{"formula": "MnCoAlSi", "sg": "F-43m", "case": "-0.75% uniaxial strain along [111]", "xc": "vdW-DF-C09", "cell volume per atom [Å3/atom]": 11.0}
{"formula": "Mn2IrPd", "sg": "C2/m", "case": "-1% biaxial strain in the (001) plane", "xc": "DFT (PBEsol)", "cell volume per atom [Å3/atom]": 13.2}
{"formula": "SnSi9", "sg": "I-4", "xc": "GFN1-xTB (tight binding)", "theoretical min. direct gap [eV]": 0.810}
{"formula": "WVS4", "case": "nanosheet, -3% biaxial strain in its plane", "xc": "PET-OMat-S (machine-learned potential)", "E(ε) − E(0) [meV/atom]": 25.91, "mean normal membrane stress (tension positive) [N/m]": -4.732}